## zinc blende SiGe [#216], point defect F_i, an ordered alloy, charge 0, spin 1/2, about Cs symmetry, nucleus: Si with 4 Ge at 2.36 to 2.40 Å, 2.36 Å from the atom with the most spin, mean of 3 alike
DD-PBE0 on HSE06 geometries results
remark: this charge is never the stable one; the isotropic part lacks core polarization
isotropic ²⁹Si hyperfine coupling a: -76.9 MHz
axial ²⁹Si hyperfine coupling b (A∥ = a + 2b): -2.76 MHz

## HfO2/Si(001) interface with a nearby oxygen vacancy, 3.2 Å deep in a-HfO2 on the lower Si(001) face, interface 2, 3 Hf neighbours
hybrid DFT (HSE06) results
remark: one site in one model; this method missed its lab check
transition level above valence band of Si (+1/0): 1.06 eV
transition level below conduction band of Si (+1/0): 0.06 eV
transition level above valence band of amorphous HfO2 (+1/0): 3.82 eV
transition level below conduction band of amorphous HfO2 (+1/0): 1.73 eV

## solid Co(C8H12)(C7H7O) (C8H12 has SMILES CC1=C(C)C(C)=C1C, C7H7O has SMILES CC([O-])=C1C=CC=C1), molecular crystal, space group P-1, 2 formula units per primitive cell
PBE0-D4//rev-vdW-DF2 results
remark: the same calculation in rev-vdW-DF2 missed its lab check on differences between like compounds
static sublimation energy (no vibrations): 96.8 kJ/mol
sublimation enthalpy at 298 K (estimated as the static energy minus 2RT): 91.8 kJ/mol
D4 dispersion part of the static sublimation energy: 96.3 kJ/mol

## elementary step CCN* → CN* + C* on RuAl(100) with Al termination
rev-vdW-DF2 results
C-C distance in the transition state (breaking bond): 1.98 Å
magnitude of the transition state's imaginary frequency (rigid slab): 379 cm-1
net Bader charge on the adsorbate in the transition state: -2.70 e
zero-point correction to the forward barrier: -0.08 eV

## OH-covered monoclinic HfO2(-111) (2.3 terminal OH nm⁻², 2.3 bridging OH nm⁻²), band of the O-H stretch of weakly hydrogen-bonded OH bonded to Hf (one mode per cell) at the reacting site after the step Mo(CO)6 → Mo(CO)5* + CO, 1.3 nm² per periodic cell
DFT (PBEsol) results
remark: the product may have lower forms
mean length of the stretching bonds: 0.973 Å

## HgTl [#221], r²SCAN geometry
PBEsol + Boltzmann transport with a constant mean free path results
remark: the same calculation in r2SCAN missed its lab check
apparent carrier density from the size of the mean Hall coefficient at 295 K: 2.28 ×10²² cm⁻³
Hall mobility at 295 K per nm of mean free path: 3.04 cm²/(V s)

## anatase-phase TiO2 with 2 La substituted for Ti and 1 O atom removed in a cell of 16 formula units, stress-free P1 structure, lowest-energy arrangement identified, parent anatase axes, a ≤ b
r²SCAN+rVV10 results
remark: not checked against measurements; the anatase cell is partly reconstructed; an anion lies between two sites, so this means little; functionals give different space groups; includes local shifts around the defects
mean polar displacement of Ti along a: 0.004 Å
mean polar displacement of Ti along b: 0.018 Å
mean polar displacement of Ti along c: 0.037 Å

## a-InGaZnO4, O atom (bonded to 1 In, 1 Ga and 1 Zn; 3.26 Å from the defect) at an O vacancy (charge 0; the missing O was bonded to 3 In and 1 Ga; nearest metals In at 1.7 Å, In at 2.2 Å, Ga at 2.2 Å, In at 2.3 Å and Ga at 3.5 Å)
HSE06 on r²SCAN geometries results
remark: such values missed their lab check; a learned potential made the glass; it may ionize in a larger cell
quadrupole coupling C_Q of ¹⁷O: 5.32 MHz

## substitutional F on the Se site in freestanding 1T-ZrSe2 monolayer
hybrid DFT (HSE06) results
remark: depends on the cell's size; not checked against measurements
formation energy when neutral (from F2 gas and solid Se): -2.18 eV

## initially bare Si(100), with buckled dimers (p(2×2)), then modified (added Cl: 3.4 per nm²), recoil ejection of SiCl from the surface, kick along the outward normal to the group SiCl as a whole, which has 3 Si-Si bonds to the surface and whose Si lies 1.94 Å below the highest atom, 1.18 nm² cell at 0 K
r²SCAN molecular dynamics results
remark: not checked against measurements
outward kinetic energy left to the SiCl once it has escaped (estimated after a recoil of 9.252 eV): 0.40 eV

## hydroxylated α-Al2O3(0001), with 15.3 bridging OH per nm², reaction O-H* + Hf(MeCp)2Me(OMe) → O-Hf(MeCp)2(OMe)* + CH4 (first ligand exchange), 1.37 nm² cell
transition-state theory on rev-vdW-DF2//r²SCAN+rVV10 results
remark: r2SCAN+rVV10 missed its lab check on barriers
log10 of the rate constant of crossing the barrier in s⁻¹ (from the adsorbed state, 100 °C): -9.4
log10 of the rate constant of crossing the barrier in s⁻¹ (from the adsorbed state, 200 °C): -4.6
log10 of the rate constant of crossing the barrier in s⁻¹ (from the adsorbed state, 300 °C): -1.5
log10 of the rate constant of crossing the barrier in s⁻¹ (from the adsorbed state, 400 °C): 0.6

## [ZrCl3(OH)(H2O)2](aq) + H⁺(aq) + Cl⁻(aq) = [ZrCl4(H2O)2](aq) + H2O
ωB97M-V/SMD//B3LYP-D4 with 12 explicit outer waters results
remark: not checked against measurements, and ωB97M-V/SMD's mean absolute error on binding constants is 1.8 log units
log10 of the equilibrium constant at 25 °C: -5.4
standard Gibbs energy of reaction at 25 °C: 31.1 kJ/mol

## H_i in a-Ga-Zn-O (Ga:Zn = 1:1), 162-atom cell, configuration 3, Fermi energy at the conduction band edge, ½H2 reference
DFT (r2SCAN) results
remark: a learned potential made the glass; not checked against measurements; includes a lasting rearrangement of the glass
formation energy at the most stable site (charge -1, as a hydroxyl beside two trapped electrons): 0.07 eV

## zircon-type hafnium silicate, diffusion of interstitial arsenic, path: the lowest for long-range travel along one line, charge -1
DFT (PBEsol) results
remark: not checked against measurements
migration barrier: 0.61 eV

## metal-insulator-metal stack (amorphous HfO2, W(110) electrodes, O excess of 6.2 atoms/nm²), W atom (bonded to 3 O at 2.15 to 2.49 Å and 8 W at 2.64 to 3.39 Å; 0.3 Å outside the electrode's outer plane) in a stack
PBEsol ΔSCF on r²SCAN geometries results
remark: atoms' shifts narrowly missed their lab check; one small model of the interface; the stack has a lower, rebuilt form
core-level W 4f7/2 binding energy (from the Fermi level, calibrated to one measured line): 31.76 eV
core-level W 4f binding-energy shift (relative to the mean line inside the electrode): 0.63 eV
initial-state part of the W 4f shift (relative to the mean line inside the electrode): 0.79 eV
final-state (screening) part of the W 4f shift (relative to the mean line inside the electrode): -0.16 eV

## AlMe3 adsorbed on bare Nb(110), coverage 0.81 per nm², reacted: split into AlC2H6 (on Nb) and CH3 (on Nb), 1 Al-C bond opened
vdW-DF2 results
remark: the same calculation in r2SCAN+rVV10 missed its lab check; counts from the monomer, though the vapour can be largely dimers; other products may be lower
reactive adsorption energy from the gas (negative if exothermic): -1.18 eV

## Hf0.5Zr0.5O2 (polar orthorhombic Pca2₁) doped with Ca on 6.25% of the cation sublattice and charge-balanced by vacancies on 3.12% of O sites, stress-free, one Hf15Zr15Ca2O62 SQS, homogeneous ferroelectric reversal, oxygen shifting across the cation planes via the Pbcm phase
r²SCAN+rVV10 results
volume per cation site (at the transition state): 33.22 Å³
calculated band gap (at the transition state): 3.86 eV

## α-cristobalite SiO2(101) with 4.9 single silanols per nm², reaction O-SiH(NMe2)2* + H2O → O-SiH(NMe2)(OH)* + HNMe2 (co-reactant's ligand exchange; following O-H* + SiH(NMe2)3 → O-SiH(NMe2)2* + HNMe2; the grafted Si is bonded to one O of the surface), 1.63 nm² cell
ωB97M-V//r²SCAN+rVV10 results
remark: not checked against measurements; other bonds change too; the by-product is still bonded
reaction energy (from the separated reactants to the adsorbed products, before desorption): -0.35 eV
desorption energy of the gaseous product: -0.05 eV

## reaction RuCp2* → Ru(cyclo[CCHCHCHCH])(Cp)* + H* on Ru(0001) precovered with 10.1 H per nm², slab cell with a surface area of 1.59 nm²
harmonic transition-state theory on optB88-vdW//rev-vdW-DF2 results
remark: the same calculation in rev-vdW-DF2 missed its lab check on clean surfaces' barriers; the search may have missed a lower arrangement of the layer; may be too fast, as any rise to the separated fragments isn't counted
log10 of the forward rate constant in s⁻¹ (200 °C): 11.9
log10 of the forward rate constant in s⁻¹ (300 °C): 12.1
log10 of the forward rate constant in s⁻¹ (400 °C): 12.2

## elementary step SiFN(CH3)2* + * → N(CH3)2* + SiF* on Si-terminated Mo3Si(110)
harmonic transition-state theory on RPBE//rev-vdW-DF2 results
log10 of the forward rate constant in s⁻¹ (200 °C): 7.1
log10 of the forward rate constant in s⁻¹ (300 °C): 8.3
log10 of the forward rate constant in s⁻¹ (400 °C): 9.2
log10 of the backward rate constant in s⁻¹ (300 °C, per site at unit coverages): 10.6

## transition state of the gas-phase reaction HfCpCl3 + cyclo[OSiH2OSiH2] → Hf(OSiH2OSiH2Cl)CpCl2, singlet path; second reactant: a molecular model of a siloxane ring of two Si; surface modeled: silica
ωB97X-D3(BJ) results
Si-Cl distance (forming bond): 2.25 Å
Si-Cl Mayer bond order (forming bond): 0.76

## Mo(110) surface, no adsorbates or surface termination groups, reaction Et* + H* → C2H6 (ligand's removal by adsorbed hydrogen; following C2H6 → Et* + H*), in-plane supercell area 1.12 nm²
r²SCAN+rVV10 results
remark: not checked against measurements
activation barrier: 1.53 eV
reverse barrier (from the adsorbed products): 0.63 eV

## VO2(O2)(OH)²⁻ ion in water solution, roughly trigonal bipyramidal, singlet, ligand bound by 2 O; ligand, in any protonation state: peroxide
B3LYP-D4/C-PCM with no outer waters results
highest harmonic wavenumber: 3812 cm-1

## CoCl2(10-14), reaction Co(C2H5)2* → Co vacancy + Co(C2H5)2(g) at a top Co atom (originally bonded to 5 Cl), 1.49 nm² slab cell
r²SCAN+rVV10 results
remark: not checked against measurements; another spin state is close in energy; its electronic state is in doubt
desorption energy of the etch product: 2.41 eV

## Rh2Si [#62], (111)-oriented surface, outer planes as cut: Si/Rh/Rh/Rh at depths of 0.0/0.6/0.8/1.0 Å, axes: 5.5 × 3.9 × 7.4 Å
RPBE//rev-vdW-DF2 results
remark: not checked against measurements
surface energy (at mid-range chemical potentials): 2.13 J/m2

## an isolated pair of neutral La and Tl atoms, lowest electronic state found, relative to the separate atoms
scalar-relativistic LDA results
remark: not checked against measurements; lacks spin-orbit coupling, which matters here
interaction energy (1.2 Å apart): 151.7 eV
interaction energy (1.3 Å apart): 101.2 eV
interaction energy (1.4 Å apart): 68.54 eV
interaction energy (1.5 Å apart): 46.87 eV
interaction energy (1.6 Å apart): 32.08 eV
interaction energy (1.8 Å apart): 14.49 eV

## gas-phase dissociation GaMe2(NMe2) → GaMe2 + NMe2
ωB97M-V//ωB97X-D3(BJ) results
remark: not checked against measurements
bond dissociation energy at 0 K: 3.40 eV

## amorphous Ga-Zn oxide (Ga:Zn = 5:1), O atom (neighbours Ga at 1.78 Å (which has 3 O), Ga at 1.90 Å (5 O), Ga at 2.00 Å (5 O); 3.18 Å from the defect) at an O vacancy (charge +1; the missing O was bonded to 2 Ga and 1 Zn; nearest metals Ga at 1.9 Å, Ga at 1.9 Å, Zn at 2.6 Å, Ga at 3.1 Å and Ga at 3.3 Å)
DFT (r2SCAN) results
remark: a learned potential made the glass; this form is never the stable one in HSE06
net s spin on the atom (in its PAW sphere): 0.003 electrons
net p spin on the atom (in its PAW sphere): 0.062 electrons

## amorphous InGaZnO_x (In/Ga/Zn molar ratio 3/1/1), O atom (bonded to 2 In and 1 Ga at 1.89 to 2.24 Å), defect-free, melt-quenched sample 1
DFT (r2SCAN) results
remark: such values missed their lab check; a learned potential made the glass
quadrupole coupling C_Q of ¹⁷O: 3.93 MHz
field-gradient asymmetry η: 0.38

## HfO2 in the antipolar Pbca phase with Y substituting on 6.25% of cation sites and O-site vacancies on 1.56% (compensating) plus 3.12% (uncompensated) of O sites, no applied stress, one SQS realization with cell contents Hf30Y2O61
r²SCAN+rVV10 results
remark: not checked against measurements
shortest edge of the pseudocubic cell: 5.023 Å
middle edge of the pseudocubic cell: 5.046 Å
longest edge of the pseudocubic cell: 5.235 Å

## the aqueous cleavage of the Ge-H bond of GeH(GeH3)2-H (a cluster model of germanium) by water (helped by ethylenediamine), 3 further explicit waters, etchant at 1 mol/L, associative path
r²SCAN-D4/SMD//B3LYP-D4 results
remark: this method missed its lab check; in ωB97M-V/SMD it lies below a neighboring minimum, so is no barrier from that side
Gibbs energy of the third transition state relative to the separated reactants (H transfer, 25 °C): 117.8 kJ/mol

## aqueous conversion of [MoO3(H3SiO4)]⁻ (tetrahedral, singlet, ligand bound by 1 O, protonated at O ×3) to [MoO3(H3SiO4)(H2O)]⁻ (trigonal bipyramidal, singlet, ligand bound by 1 O, protonated at O ×3), balanced by liquid water; ligand, in any protonation state: silicate
r²SCAN-D4/SMD//B3LYP-D4 with no outer waters results
remark: not checked against measurements
standard Gibbs energy change at 25 °C: 15.9 kJ/mol